Simulation summary

magnesium metasilicate (MgSiO3) [Cm] by HSE06@PBE → calculated minimum direct band gap 3.440 eV [experiment: MgSiO3 (enstatite, Pbca): band gap 8.8 eV (300 K, normal-incidence specular reflectance)]